First-principles data

1. As2 Ba3 O8 [R-3m]: r2SCAN meta-GGA density 5.57 g/cm^3, ΔE vs. competing phases -171 meV/atom, energy of cohesion 5.18 eV per atom; vs lab value: density = 5.6 g/cm³ (trigonal)
2. scheelite-type ZrSiO4: r2SCAN meta-GGA rigidity modulus 115 GPa, modulus of elasticity in tension 298 GPa; vs lab value: ZrSiO4 (zircon, I41/amd): shear modulus = 109 GPa (single crystal, 298 K, isotropic average, nonmetamict), Young's modulus = 226 GPa (ceramic, 293 K, sintered thin rods)